Computed values

| formula | case | method | remark | ¹⁴N isotropic hyperfine coupling constant [MHz] | ¹⁴N dipolar HFCC A_dip (A∥ = A_iso + 2A_dip) [MHz] | CQ(¹⁴N) [MHz] | net spin within the atom's Voronoi cell [electrons] |
|---|---|---|---|---|---|---|---|
| beta-silicon nitride | Fe dopant on a Si site, charge +1, spin 5/2, about Cs symmetry, nucleus: N with 2 Si at 1.74 Å and 1 Fe at 1.85 Å, 1.85 Å from the atom with the most spin | DD-PBE0 on HSE06 geometries | a state with opposed spins is lower; not HSE06's ground state | 2.22 | -3.52 | 3.06 | -0.196 |